Relaxed structures from a DFT study of these cases:
- tricarbonyl(trimethylenemethane)ruthenium adsorbed on a full inhibitor layer of phenylphosphonic acid (bound by PhPO3H2 → PC6H6O3* + ½ H2; 4.5 per nm²) on bare TiN(100)
- the reaction Ru(tmm)(CO)3 → Ru(tmm)(CO)2* + CO* (Ru(tmm)(CO)3 = tricarbonyl(trimethylenemethane)ruthenium) at a full inhibitor layer of phenylphosphonic acid (bound by PhPO3H2 → PC6H6O3* + ½ H2; 4.5 per nm²) on bare TiN(100)
- the reaction [C6H6O3P]* + Ru(tmm)(CO)3 → [C6H6O3P]Ru(tmm)(CO)2* + CO (Ru(tmm)(CO)3 = tricarbonyl(trimethylenemethane)ruthenium) at a full inhibitor layer of phenylphosphonic acid (bound by PhPO3H2 → PC6H6O3* + ½ H2; 4.5 per nm²) on bare TiN(100)
- tricarbonyl(trimethylenemethane)ruthenium adsorbed on a full inhibitor layer of phenylphosphonic acid (bound by PhPO3H2 → PC6H6O3* + ½ H2; 4.5 per nm²), less one molecule per cell, on bare TiN(100)
- the reaction Ru(tmm)(CO)3 → Ru(tmm)(CO)2* + CO* (Ru(tmm)(CO)3 = tricarbonyl(trimethylenemethane)ruthenium) at a full inhibitor layer of phenylphosphonic acid (bound by PhPO3H2 → PC6H6O3* + ½ H2; 4.5 per nm²), less one molecule per cell, on bare TiN(100)
- the reaction [C6H6O3P]* + Ru(tmm)(CO)3 → [C6H6O3P]Ru(tmm)(CO)2* + CO (Ru(tmm)(CO)3 = tricarbonyl(trimethylenemethane)ruthenium) at a full inhibitor layer of phenylphosphonic acid (bound by PhPO3H2 → PC6H6O3* + ½ H2; 4.5 per nm²), less one molecule per cell, on bare TiN(100)

They can include metastable forms and reference structures, such as a clean host or a free molecule. Learned potentials proposed many of the starting structures, and made any amorphous part.

A slab (C49H48N80O24P7RuTi80), relaxed in r2SCAN+rVV10 with the first 80 atoms held:
289
Lattice="13.3585 0 0 0 13.3585 0 0 0 32.5" pbc="T T F"
N 0 0 6
N 6.679 0 6
Ti 4.676 0.668 6
Ti 11.355 0.668 6
N 2.672 1.336 6
N 9.351 1.336 6
Ti 0.668 2.004 6
Ti 7.347 2.004 6
N 5.343 2.672 6
N 12.023 2.672 6
Ti 3.34 3.34 6
Ti 10.019 3.34 6
N 1.336 4.008 6
N 8.015 4.008 6
Ti 6.011 4.676 6
Ti 12.691 4.676 6
N 4.008 5.343 6
N 10.687 5.343 6
Ti 2.004 6.011 6
Ti 8.683 6.011 6
N 0 6.679 6
N 6.679 6.679 6
Ti 4.676 7.347 6
Ti 11.355 7.347 6
N 2.672 8.015 6
N 9.351 8.015 6
Ti 0.668 8.683 6
Ti 7.347 8.683 6
N 5.343 9.351 6
N 12.023 9.351 6
Ti 3.34 10.019 6
Ti 10.019 10.019 6
N 1.336 10.687 6
N 8.015 10.687 6
Ti 6.011 11.355 6
Ti 12.691 11.355 6
N 4.008 12.023 6
N 10.687 12.023 6
Ti 2.004 12.691 6
Ti 8.683 12.691 6
Ti 0 0 8.112
Ti 6.679 0 8.112
N 4.676 0.668 8.112
N 11.355 0.668 8.112
Ti 2.672 1.336 8.112
Ti 9.351 1.336 8.112
N 0.668 2.004 8.112
N 7.347 2.004 8.112
Ti 5.343 2.672 8.112
Ti 12.023 2.672 8.112
N 3.34 3.34 8.112
N 10.019 3.34 8.112
Ti 1.336 4.008 8.112
Ti 8.015 4.008 8.112
N 6.011 4.676 8.112
N 12.691 4.676 8.112
Ti 4.008 5.343 8.112
Ti 10.687 5.343 8.112
N 2.004 6.011 8.112
N 8.683 6.011 8.112
Ti 0 6.679 8.112
Ti 6.679 6.679 8.112
N 4.676 7.347 8.112
N 11.355 7.347 8.112
Ti 2.672 8.015 8.112
Ti 9.351 8.015 8.112
N 0.668 8.683 8.112
N 7.347 8.683 8.112
Ti 5.343 9.351 8.112
Ti 12.023 9.351 8.112
N 3.34 10.019 8.112
N 10.019 10.019 8.112
Ti 1.336 10.687 8.112
Ti 8.015 10.687 8.112
N 6.011 11.355 8.112
N 12.691 11.355 8.112
Ti 4.008 12.023 8.112
Ti 10.687 12.023 8.112
N 2.004 12.691 8.112
N 8.683 12.691 8.112
N 0.002 0.001 10.25
N 6.678 0.002 10.249
Ti 4.683 0.677 10.23
Ti 11.383 0.677 10.213
N 9.354 1.336 10.241
Ti 0.674 2.013 10.226
Ti 7.334 2.005 10.224
N 12.022 2.674 10.244
Ti 3.338 3.328 10.226
Ti 10.015 3.364 10.222
Ti 6.023 4.663 10.226
Ti 12.69 4.672 10.228
N 4.004 5.342 10.241
Ti 1.976 6.002 10.227
Ti 8.681 6.023 10.24
N 6.682 6.681 10.243
Ti 4.692 7.344 10.218
Ti 11.348 7.333 10.249
N 2.67 8.012 10.238
Ti 0.653 8.686 10.224
Ti 7.365 8.688 10.229
N 5.342 9.357 10.241
Ti 3.314 10.029 10.228
Ti 10.017 9.997 10.227
Ti 12.718 11.339 10.231
Ti 6.037 11.361 10.215
N 4.009 12.026 10.242
N 10.692 12.02 10.24
Ti 1.987 12.706 10.225
Ti 8.662 12.678 10.214
N 2.674 1.336 10.261
N 5.341 2.671 10.254
N 1.337 4.008 10.264
N 8.014 4.011 10.255
N 10.684 5.345 10.277
N 13.35 6.679 10.265
N 9.354 8.011 10.273
N 12.018 9.344 10.255
N 1.339 10.689 10.264
N 8.023 10.683 10.253
Ti 9.349 1.342 12.227
Ti 4.012 5.342 12.231
Ti 2.676 8.019 12.221
Ti 5.34 9.358 12.23
Ti 4.011 12.027 12.229
Ti 10.688 12.024 12.219
N 4.665 0.651 12.316
N 11.344 0.653 12.32
N 0.662 2 12.307
N 7.367 2.009 12.302
N 9.993 3.322 12.273
N 3.36 3.353 12.301
Ti 7.975 4.027 12.346
N 5.986 4.671 12.301
N 12.7 4.676 12.296
N 8.684 6.015 12.323
Ti 6.659 6.696 12.325
N 11.325 7.331 12.329
N 0.692 8.688 12.301
N 7.326 8.689 12.319
Ti 12.03 9.342 12.347
N 10.04 10.029 12.301
N 6.004 11.347 12.332
N 12.677 11.349 12.32
N 2.028 12.7 12.298
N 8.706 12.699 12.329
Ti 2.663 1.359 12.369
Ti 5.35 2.629 12.351
Ti 12.043 2.643 12.351
Ti 1.341 4.029 12.402
Ti 10.669 5.321 12.425
N 2.014 6.023 12.359
Ti -0.001 6.659 12.389
N 4.659 7.356 12.354
Ti 9.336 8.024 12.399
N 3.35 10.019 12.377
Ti 1.352 10.693 12.401
Ti 8.02 10.709 12.383
Ti 6.705 13.332 12.37
Ti -0.001 13.355 12.355
O 11.926 2.693 14.32
O 6.699 0.099 14.365
O 1.465 3.887 14.413
O 10.701 4.929 14.448
O 6.668 6.568 14.395
O 13.204 6.814 14.395
O 12.146 9.129 14.414
O 8.2 10.649 14.392
O 1.262 10.95 14.436
O 0.124 13.255 14.407
O 2.612 1.618 14.466
O 5.453 2.334 14.484
O 7.725 4.253 14.479
O 9.161 8.276 14.525
H 8.803 3.28 15.08
P 10.949 3.565 15.084
H 5.304 3.698 15.072
H 6.732 7.892 15.095
H 12.193 10.433 15.114
H 3.673 0.752 15.167
P 5.807 1.009 15.177
O 9.619 2.721 15.223
P 6.791 5.25 15.153
P 12.527 7.88 15.23
P 8.297 9.366 15.192
P 0.378 11.947 15.164
H 0.206 1.27 15.291
P 1.813 2.675 15.255
O 5.335 4.689 15.3
H 2.004 7.804 15.284
H 10.408 7.644 15.447
O 4.475 0.26 15.536
O 6.861 8.812 15.489
O 12.323 11.365 15.496
O 0.584 1.963 15.895
O 11.23 7.408 15.965
H 10.064 11.476 16.081
H 2.515 5.322 16.252
H 12.938 5.314 16.253
H 9.448 5.413 16.339
C 1.686 8.139 16.266
H 2.984 11.396 16.352
H 7.955 12.96 16.421
C 0.321 8.266 16.537
C 6.665 1.295 16.72
C 2.621 3.237 16.749
C 11.557 3.75 16.755
C 7.359 5.588 16.814
C 8.98 9.767 16.796
C 1.083 12.302 16.769
C 9.859 10.839 16.93
C 2.76 4.597 17.02
C 12.544 4.691 17.046
H 3.682 8.329 17.03
C 7.682 0.409 17.091
C 8.718 5.555 17.125
C 2.37 11.887 17.097
C 2.623 8.416 17.249
H 5.54 3.044 17.292
H 2.774 1.242 17.544
H 10.309 2.185 17.53
H 12.675 13.325 17.46
C 6.322 2.348 17.569
H 5.373 5.893 17.572
C 2.899 2.299 17.746
C 0.299 12.952 17.729
C 11.086 2.904 17.759
C 6.427 5.865 17.816
H 7.993 8.148 17.804
C 13.258 8.675 17.802
C 8.699 8.962 17.901
H 12.199 8.765 18.011
C 10.487 11.076 18.147
O 5.59 9.703 18.216
H 11.205 11.882 18.232
C 8.336 0.578 18.303
C 13.03 4.805 18.342
C 3.162 5.011 18.284
C 9.137 5.725 18.439
C 2.858 12.097 18.383
H 3.23 6.071 18.502
C 2.196 8.813 18.512
H 0.424 5.551 18.568
H 3.864 11.786 18.632
H 9.129 13.252 18.579
H 10.195 5.682 18.667
C 6.981 2.51 18.781
C 0.84 8.946 18.789
C 3.316 2.716 19
C 11.598 3 19.046
C 0.78 13.141 19.014
C 6.85 6.06 19.124
C 9.314 9.212 19.12
C 7.985 1.625 19.15
C 10.219 10.262 19.24
C 12.565 3.956 19.341
C 3.441 4.074 19.273
H 2.926 9.03 19.283
C 5.638 9.995 19.319
C 2.059 12.697 19.345
H 6.712 3.335 19.429
C 8.202 5.961 19.44
H 0.168 0.291 19.75
H 3.536 1.98 19.765
H 11.229 2.339 19.823
H 0.518 9.266 19.773
H 5.82 13.056 19.786
H 6.121 6.264 19.902
H 9.091 8.582 19.973
H 8.498 1.754 20.097
H 7.964 11.868 20.065
H 10.717 10.446 20.186
H 12.958 4.041 20.348
H 3.747 4.404 20.26
H 2.434 12.836 20.352
H 8.525 6.084 20.468
C 5.558 12.753 20.794
C 7.664 11.615 21.073
Ru 5.701 10.538 21.158
H 4.67 13.21 21.215
C 3.859 10.239 21.568
H 8.424 11.172 21.704
C 6.598 12.343 21.685
C 6.393 8.888 21.821
O 2.756 10.1 21.845
O 6.85 7.914 22.216
C 6.151 11.82 22.94
H 5.275 12.256 23.404
H 6.882 11.391 23.614

A slab (C42H42N80O21P7Ti80), relaxed in r2SCAN+rVV10 with the first 80 atoms held:
272
Lattice="13.3585 0 0 0 13.3585 0 0 0 27.5" pbc="T T F"
N 0 0 6
N 6.679 0 6
Ti 4.676 0.668 6
Ti 11.355 0.668 6
N 2.672 1.336 6
N 9.351 1.336 6
Ti 0.668 2.004 6
Ti 7.347 2.004 6
N 5.343 2.672 6
N 12.023 2.672 6
Ti 3.34 3.34 6
Ti 10.019 3.34 6
N 1.336 4.008 6
N 8.015 4.008 6
Ti 6.011 4.676 6
Ti 12.691 4.676 6
N 4.008 5.343 6
N 10.687 5.343 6
Ti 2.004 6.011 6
Ti 8.683 6.011 6
N 0 6.679 6
N 6.679 6.679 6
Ti 4.676 7.347 6
Ti 11.355 7.347 6
N 2.672 8.015 6
N 9.351 8.015 6
Ti 0.668 8.683 6
Ti 7.347 8.683 6
N 5.343 9.351 6
N 12.023 9.351 6
Ti 3.34 10.019 6
Ti 10.019 10.019 6
N 1.336 10.687 6
N 8.015 10.687 6
Ti 6.011 11.355 6
Ti 12.691 11.355 6
N 4.008 12.023 6
N 10.687 12.023 6
Ti 2.004 12.691 6
Ti 8.683 12.691 6
Ti 0 0 8.112
Ti 6.679 0 8.112
N 4.676 0.668 8.112
N 11.355 0.668 8.112
Ti 2.672 1.336 8.112
Ti 9.351 1.336 8.112
N 0.668 2.004 8.112
N 7.347 2.004 8.112
Ti 5.343 2.672 8.112
Ti 12.023 2.672 8.112
N 3.34 3.34 8.112
N 10.019 3.34 8.112
Ti 1.336 4.008 8.112
Ti 8.015 4.008 8.112
N 6.011 4.676 8.112
N 12.691 4.676 8.112
Ti 4.008 5.343 8.112
Ti 10.687 5.343 8.112
N 2.004 6.011 8.112
N 8.683 6.011 8.112
Ti 0 6.679 8.112
Ti 6.679 6.679 8.112
N 4.676 7.347 8.112
N 11.355 7.347 8.112
Ti 2.672 8.015 8.112
Ti 9.351 8.015 8.112
N 0.668 8.683 8.112
N 7.347 8.683 8.112
Ti 5.343 9.351 8.112
Ti 12.023 9.351 8.112
N 3.34 10.019 8.112
N 10.019 10.019 8.112
Ti 1.336 10.687 8.112
Ti 8.015 10.687 8.112
N 6.011 11.355 8.112
N 12.691 11.355 8.112
Ti 4.008 12.023 8.112
Ti 10.687 12.023 8.112
N 2.004 12.691 8.112
N 8.683 12.691 8.112
N 6.679 0.002 10.246
Ti 4.683 0.678 10.229
Ti 11.385 0.676 10.215
N 9.355 1.337 10.241
Ti 0.673 2.012 10.228
Ti 7.334 2.006 10.222
N 12.023 2.674 10.247
Ti 3.337 3.328 10.225
Ti 10.016 3.364 10.222
Ti 6.023 4.662 10.224
Ti 12.689 4.672 10.23
N 4.003 5.341 10.24
Ti 1.974 6.002 10.227
Ti 8.682 6.023 10.24
N 6.681 6.681 10.241
Ti 4.692 7.344 10.216
N 2.669 8.011 10.237
Ti 0.652 8.686 10.223
Ti 7.365 8.688 10.227
N 5.342 9.357 10.239
Ti 3.315 10.03 10.225
Ti 10.018 9.997 10.227
Ti 12.718 11.339 10.232
Ti 6.036 11.361 10.212
N 4.009 12.027 10.241
N 10.693 12.02 10.24
Ti 1.986 12.707 10.224
Ti 8.663 12.679 10.211
N 0.002 0 10.254
N 2.674 1.336 10.26
N 5.341 2.672 10.254
N 1.336 4.007 10.264
N 8.015 4.011 10.255
N 10.684 5.346 10.277
N 13.35 6.679 10.267
Ti 11.35 7.333 10.252
N 9.354 8.011 10.273
N 12.018 9.345 10.257
N 1.339 10.689 10.261
N 8.023 10.684 10.25
Ti 9.349 1.343 12.228
Ti 4.01 5.341 12.229
Ti 2.676 8.017 12.22
Ti 5.339 9.359 12.227
Ti 4.012 12.029 12.228
Ti 10.686 12.026 12.218
N 4.666 0.652 12.316
N 11.345 0.652 12.325
N 0.662 1.998 12.309
N 7.368 2.011 12.299
N 9.993 3.321 12.272
N 3.36 3.354 12.302
Ti 7.975 4.029 12.345
N 5.985 4.671 12.3
N 12.699 4.677 12.3
N 8.683 6.016 12.323
Ti 6.656 6.695 12.321
N 11.325 7.332 12.338
N 0.693 8.688 12.298
N 7.324 8.689 12.315
N 10.038 10.03 12.303
N 6.003 11.348 12.329
N 12.677 11.349 12.326
N 2.03 12.7 12.298
N 8.706 12.698 12.326
Ti 2.664 1.36 12.367
Ti 5.351 2.63 12.351
Ti 12.043 2.64 12.357
Ti 1.339 4.031 12.402
Ti 10.67 5.321 12.426
N 2.014 6.023 12.36
Ti -0.001 6.663 12.394
N 4.659 7.356 12.352
Ti 9.333 8.025 12.396
Ti 12.029 9.347 12.351
N 3.352 10.018 12.373
Ti 1.357 10.689 12.395
Ti 8.019 10.71 12.378
Ti 0.001 13.348 12.366
Ti 6.707 13.332 12.364
O 11.923 2.692 14.33
O 6.722 0.104 14.353
O 1.447 3.878 14.411
O 10.692 4.921 14.44
O 6.655 6.565 14.388
O 13.23 6.838 14.409
O 12.152 9.146 14.421
O 8.174 10.653 14.385
O 1.297 10.928 14.422
O 0.153 13.229 14.428
O 2.612 1.617 14.463
O 5.469 2.337 14.491
O 7.722 4.258 14.475
O 9.129 8.283 14.53
H 3.682 0.745 15.137
H 8.79 3.27 15.077
P 10.933 3.558 15.084
H 5.31 3.696 15.083
H 6.684 7.892 15.071
P 5.819 1.002 15.167
O 9.605 2.708 15.207
P 6.791 5.253 15.155
P 12.51 7.886 15.231
P 8.248 9.367 15.184
H 12.257 10.435 15.165
P 0.451 11.931 15.188
H 0.219 1.253 15.316
P 1.813 2.672 15.254
O 5.341 4.684 15.325
H 10.375 7.665 15.4
H 2.007 7.913 15.449
O 6.801 8.822 15.448
O 4.484 0.236 15.48
O 12.424 11.335 15.602
O 0.595 1.955 15.912
O 11.192 7.395 15.912
H 10.202 11.287 16.036
H 2.399 5.333 16.249
H 12.949 5.267 16.23
H 9.458 5.598 16.224
H 3.113 11.373 16.174
C 1.612 8.215 16.414
H 7.734 12.753 16.516
C 0.229 8.278 16.6
C 6.651 1.243 16.731
C 2.638 3.254 16.729
C 11.51 3.766 16.763
C 7.386 5.616 16.8
C 8.878 9.781 16.805
C 1.253 12.269 16.753
C 9.871 10.754 16.916
C 2.709 4.619 17.005
C 12.518 4.69 17.039
C 8.756 5.701 17.042
C 2.561 11.848 16.974
C 7.531 0.243 17.16
H 5.728 3.126 17.228
H 3.545 8.49 17.301
H 2.94 1.266 17.5
C 6.413 2.349 17.544
C 2.472 8.528 17.456
H 10.187 2.277 17.574
H 12.894 13.249 17.611
C 3.006 2.328 17.706
H 5.42 5.739 17.658
C 10.98 2.984 17.79
C 6.483 5.808 17.848
C 13.072 8.655 17.84
C 0.541 12.885 17.788
H 7.632 8.389 17.866
C 8.416 9.13 17.949
H 11.999 8.694 17.984
C 10.433 11.04 18.152
H 11.23 11.769 18.22
C 3.153 12.03 18.221
C 12.971 4.85 18.341
C 3.129 5.049 18.257
C 9.223 5.921 18.331
C 8.141 0.346 18.402
H 4.177 11.712 18.377
H 10.292 5.973 18.505
H 3.149 6.11 18.478
H 0.383 5.581 18.555
C 1.952 8.905 18.691
H 8.81 12.92 18.733
C 7.045 2.457 18.777
C 0.577 8.97 18.882
C 3.439 2.762 18.951
C 1.126 13.05 19.034
C 11.456 3.13 19.087
C 6.954 6.038 19.134
C 7.898 1.451 19.211
C 3.491 4.123 19.229
C 8.958 9.442 19.189
C 9.974 10.385 19.291
C 2.431 12.612 19.253
H 6.864 3.328 19.394
C 12.446 4.067 19.365
C 8.324 6.071 19.379
H 2.622 9.163 19.503
H 3.73 2.036 19.7
H 0.571 0.176 19.829
H 0.175 9.268 19.843
H 11.041 2.523 19.883
H 6.249 6.171 19.948
H 8.59 8.939 20.075
H 8.38 1.53 20.179
H 3.811 4.464 20.208
H 2.888 12.742 20.227
H 10.404 10.618 20.259
H 12.81 4.19 20.379
H 8.691 6.229 20.387

A slab (C49H48N80O24P7RuTi80), relaxed in r2SCAN+rVV10 with the first 80 atoms held:
289
Lattice="13.3585 0 0 0 13.3585 0 0 0 32.5" pbc="T T F"
N 0 0 6
N 6.679 0 6
Ti 4.676 0.668 6
Ti 11.355 0.668 6
N 2.672 1.336 6
N 9.351 1.336 6
Ti 0.668 2.004 6
Ti 7.347 2.004 6
N 5.343 2.672 6
N 12.023 2.672 6
Ti 3.34 3.34 6
Ti 10.019 3.34 6
N 1.336 4.008 6
N 8.015 4.008 6
Ti 6.011 4.676 6
Ti 12.691 4.676 6
N 4.008 5.343 6
N 10.687 5.343 6
Ti 2.004 6.011 6
Ti 8.683 6.011 6
N 0 6.679 6
N 6.679 6.679 6
Ti 4.676 7.347 6
Ti 11.355 7.347 6
N 2.672 8.015 6
N 9.351 8.015 6
Ti 0.668 8.683 6
Ti 7.347 8.683 6
N 5.343 9.351 6
N 12.023 9.351 6
Ti 3.34 10.019 6
Ti 10.019 10.019 6
N 1.336 10.687 6
N 8.015 10.687 6
Ti 6.011 11.355 6
Ti 12.691 11.355 6
N 4.008 12.023 6
N 10.687 12.023 6
Ti 2.004 12.691 6
Ti 8.683 12.691 6
Ti 0 0 8.112
Ti 6.679 0 8.112
N 4.676 0.668 8.112
N 11.355 0.668 8.112
Ti 2.672 1.336 8.112
Ti 9.351 1.336 8.112
N 0.668 2.004 8.112
N 7.347 2.004 8.112
Ti 5.343 2.672 8.112
Ti 12.023 2.672 8.112
N 3.34 3.34 8.112
N 10.019 3.34 8.112
Ti 1.336 4.008 8.112
Ti 8.015 4.008 8.112
N 6.011 4.676 8.112
N 12.691 4.676 8.112
Ti 4.008 5.343 8.112
Ti 10.687 5.343 8.112
N 2.004 6.011 8.112
N 8.683 6.011 8.112
Ti 0 6.679 8.112
Ti 6.679 6.679 8.112
N 4.676 7.347 8.112
N 11.355 7.347 8.112
Ti 2.672 8.015 8.112
Ti 9.351 8.015 8.112
N 0.668 8.683 8.112
N 7.347 8.683 8.112
Ti 5.343 9.351 8.112
Ti 12.023 9.351 8.112
N 3.34 10.019 8.112
N 10.019 10.019 8.112
Ti 1.336 10.687 8.112
Ti 8.015 10.687 8.112
N 6.011 11.355 8.112
N 12.691 11.355 8.112
Ti 4.008 12.023 8.112
Ti 10.687 12.023 8.112
N 2.004 12.691 8.112
N 8.683 12.691 8.112
N 0 0.004 10.239
Ti 4.687 0.677 10.226
Ti 11.379 0.674 10.206
N 9.352 1.333 10.238
Ti 0.672 2.021 10.219
Ti 7.332 2.002 10.218
N 12.02 2.679 10.234
Ti 3.332 3.322 10.224
Ti 10.013 3.365 10.215
N 8.014 4.009 10.244
Ti 6.023 4.663 10.224
Ti 12.698 4.677 10.231
N 4.007 5.342 10.242
Ti 1.985 6.013 10.239
Ti 8.686 6.025 10.233
Ti 11.364 7.333 10.245
Ti 4.694 7.366 10.242
N 2.673 8.012 10.244
Ti 0.673 8.689 10.236
Ti 7.343 8.689 10.249
N 5.342 9.357 10.235
Ti 10.014 9.998 10.227
Ti 6.026 11.341 10.236
Ti 12.71 11.339 10.219
N 10.687 12.019 10.241
Ti 1.986 12.707 10.223
Ti 8.658 12.673 10.22
N 2.671 1.336 10.26
N 5.339 2.671 10.252
N 1.339 4.013 10.268
N 10.689 5.346 10.271
N 0.002 6.682 10.271
N 6.683 6.68 10.259
N 9.354 8.011 10.265
N 12.023 9.344 10.253
Ti 3.332 10.019 10.252
N 1.34 10.694 10.266
N 8.018 10.679 10.262
N 4.008 12.027 10.251
N 6.678 13.352 10.253
Ti 9.35 1.339 12.22
Ti 4.016 5.332 12.233
Ti 10.686 12.022 12.226
Ti 4.014 12.052 12.246
Ti 13.346 0.018 12.349
N 4.665 0.656 12.298
N 11.336 0.659 12.305
N 0.653 2.014 12.303
N 7.363 2.002 12.3
Ti 12.028 2.656 12.313
N 3.358 3.347 12.306
N 9.991 3.321 12.269
Ti 7.978 4.013 12.327
N 5.992 4.665 12.292
N 12.705 4.682 12.307
N 8.69 6.013 12.317
N 4.681 7.293 12.3
N 11.345 7.327 12.336
Ti 2.69 8.032 12.285
N 0.691 8.7 12.298
N 7.339 8.674 12.339
Ti 5.313 9.34 12.336
Ti 12.04 9.331 12.344
N 10.044 10.031 12.3
N 3.301 10.071 12.318
N 6.005 11.357 12.348
N 12.674 11.352 12.283
N 2.018 12.711 12.3
N 8.703 12.692 12.346
Ti 2.636 1.369 12.37
Ti 5.342 2.612 12.35
Ti 1.347 4.033 12.427
Ti 10.673 5.33 12.405
N 2.021 6.013 12.358
Ti 0.016 6.659 12.411
Ti 6.685 6.691 12.354
Ti 9.354 8.025 12.371
Ti 1.34 10.711 12.426
Ti 8.008 10.69 12.389
Ti 6.722 13.329 12.383
C 4.28 8.823 14.181
O 11.874 2.708 14.329
O 0.05 13.294 14.307
O 6.719 0.098 14.412
O 7.714 4.178 14.398
O 10.675 4.952 14.427
O 0.016 6.871 14.43
O 12.178 9.118 14.408
O 8.129 10.559 14.412
O 2.517 1.605 14.486
O 5.37 2.251 14.476
O 1.484 3.895 14.45
O 6.757 6.535 14.493
O 9.328 8.295 14.474
O 1.138 10.989 14.478
O 3.329 8.369 14.673
H 3.511 0.625 14.992
H 8.758 3.314 15.016
H 5.298 3.611 15.04
H 12.019 10.472 14.985
P 5.645 0.884 15.133
P 10.899 3.609 15.095
P 0.172 11.999 15.088
O 4.322 0.036 15.174
H 12.985 2.079 15.156
O 9.58 2.763 15.233
O 5.341 4.615 15.216
P 6.803 5.154 15.151
P 12.594 7.89 15.235
P 8.565 9.378 15.244
O 12.053 11.458 15.2
P 1.704 2.642 15.289
H 10.491 7.562 15.283
H 7.058 7.791 15.344
H 5.388 11.025 15.748
O 0.384 2.018 15.805
O 11.276 7.302 15.844
O 7.326 8.61 15.882
H 9.368 12.045 16.014
H 9.326 6.042 16.211
H 12.98 5.28 16.254
H 3.305 4.892 16.354
H 1.737 6.926 16.417
H 3.831 10.263 16.378
H 8.222 1.338 16.458
C 4.841 10.592 16.58
C 0.137 8.332 16.708
C 9.361 10.011 16.709
H 2.66 11.763 16.688
C 6.117 1.098 16.846
C 11.517 3.789 16.758
C 7.424 5.236 16.818
O 4.316 6.8 16.786
C 0.604 12.363 16.789
C 2.382 3.041 16.905
C 9.558 11.384 16.852
C 12.543 4.688 17.05
C 8.72 5.703 17.042
C 1.286 7.644 17.092
C 7.45 1.291 17.217
C 3.049 4.23 17.165
C 5.007 7.635 17.179
H 11.994 13.115 17.175
H 12.03 9.805 17.281
H 7.123 11.725 17.329
C 1.862 12.114 17.327
H 10.209 2.281 17.522
H 4.105 0.825 17.55
C 12.916 9.259 17.578
C 12.956 12.878 17.608
H 5.684 4.34 17.702
H 9.387 8.102 17.697
Ru 6.034 9.094 17.704
C 5.132 1.015 17.831
H 1.435 1.328 17.783
C 11.003 2.974 17.765
C 9.563 9.163 17.8
C 6.673 4.739 17.882
C 5.199 10.963 17.911
C 2.012 2.218 17.974
C 6.571 11.249 18.128
C 9.933 11.896 18.086
H 10.047 12.966 18.209
C 9.251 5.69 18.324
C 13.014 4.797 18.35
C 1.825 7.865 18.354
C 3.367 4.574 18.478
H 10.268 6.031 18.483
C 7.777 1.404 18.562
H 0.449 5.498 18.576
H 3.895 5.495 18.675
H 2.709 7.326 18.662
C 2.09 12.315 18.685
C 0.097 9.47 18.835
H 3.593 9.781 18.784
H 8.805 1.564 18.86
C 4.612 10.115 18.925
C 9.952 9.679 19.026
C 13.181 13.07 18.962
C 11.484 3.077 19.062
H 6.924 11.439 19.134
H 3.07 12.115 19.096
C 5.468 1.134 19.172
C 7.201 4.747 19.165
C 6.918 8.343 19.189
C 1.226 8.763 19.229
C 10.125 11.05 19.172
C 2.329 2.564 19.276
C 12.483 3.997 19.357
C 8.488 5.221 19.387
C 6.792 1.324 19.538
C 3.012 3.746 19.532
H 12.995 10.189 19.501
C 1.064 12.761 19.508
H 12.388 0.101 19.59
H 11.069 2.453 19.847
H 4.692 1.061 19.925
H 10.09 9.012 19.868
H 6.606 4.369 19.988
H 4.914 10.268 19.957
H 2.021 1.918 20.089
H 10.404 11.461 20.135
O 7.304 8.002 20.223
H 1.649 8.92 20.215
H 12.86 4.086 20.369
H 8.9 5.226 20.389
H 3.256 4.031 20.55
H 7.061 1.409 20.585
H 1.238 12.888 20.571
